First-principles data

r2SCAN+SOC run on Nb2Sn (I4/mmm, #139), (001) face, 4.5 Å thick film finished: calculated band gap = 0.0 eV
HSE06+D3 run on Br2PtSe2 (C2/m, #12), 2D form, 2 monolayers finished: calculated band gap = 1.3 eV
GGA-PBEsol run on HfO8SiTiZr (I-4, #82) finished: calculated band gap = 3.1 eV
HSE run on La6Ru2Zn (C2/m, #12), (010) face, 5.2 Å thick film finished: calculated band gap = 0.0 eV
HSE12s run on Au3Cu (Pmmn, #59), (100) face, 11.6 Å thick film finished: calculated band gap = 0.0 eV; vs measured: bulk Au3Cu (ordered L1_2, Pm-3m): band gap = 0 eV (metallic, no gap)
mBEEF run on F6GaY (Fm-3m, #225), (001) face, 16.2 Å thick film finished: calculated band gap = 5.7 eV
SCAN+rVV10 run on MnSb2Sr (P4/nmm, #129) (remark: not the ground state) finished: calculated band gap = 0.0 eV
MVS run on BLa2Ni2Pd4 (I4/mmm, #139) finished: calculated band gap = 0.0 eV
r2SCAN+D3(BJ)-ATM run on TiV5 (Cmmm, #65), (100) face, 6.5 Å thick film finished: calculated band gap = 0.0 eV
HSE06+D3 run on Y2O2BrI (P4mm), sheet, 1 layer finished: calculated band gap = 4.5 eV
optPBE-vdW run on Ta4N5, (100) film, about 14 Å thick finished: calculated band gap = 0.0 eV
LAK run on Mo2RuTe4 (P-1) finished: calculated band gap = 0.3 eV